underdense amorphous InGaZnO4 of density 5.24 g/cm³, O atom (bonded to 2 In and 1 Zn; 3.99 Å from the defect) at an O vacancy holding two H (charge 0; as two H on metals; the missing O was bonded to 2 Ga and 1 Zn; nearest metals Ga at 1.7 Å, Ga at 1.9 Å, Zn at 3.4 Å, In at 3.9 Å and Ga at 4.1 Å)
functional: r2SCAN meta-GGA
remark: such values missed their lab check; a learned potential made the glass
¹⁷O C_Q: 5.42 MHz
asymmetry ηQ of the quadrupole coupling tensor: 0.88